Computed values

When Mg3CoO6 (R-3) is calculated with PBEsol, the computed energy gap is 0.0 eV. When PtCu3Al6 (P3m1) is calculated with SCAN, the computed energy gap is 0.0 eV. When aluminum tetraoxycarbide (Cmc2_1) is calculated with LDA, the average electron effective mass is 0.40 mₑ. We ran PBEsol+U on LaAuAg (I4mm) and found that its electronic density of states near the Fermi level (within about 0.2 eV) is 0.521 states/eV per atom and its average vF is 5.936 10⁵ m/s.